DFT results

TaHfC in P3m1 (same cell size and shape as HfMoC) was studied in DFT-PBEsol, where its resistivity times mean free path, ρλ (in the basal plane) equals 7.973 10⁻¹⁶ Ω m² and its resistivity times mean free path, ρλ (along c) equals 9.088 10⁻¹⁶ Ω m².
Within DFT-r2SCAN, kotulskite (PdTe) (+1.5% equibiaxial strain in (0001)) is found to have a resistivity times mean free path, ρλ (in the basal plane) of 12.04 10⁻¹⁶ Ω m², a resistivity times mean free path, ρλ (along c) of 6.919 10⁻¹⁶ Ω m², an energy relative to the unstrained cell of 4.896 meV/atom and a mean in-plane stress, positive in tension of 2.389 GPa.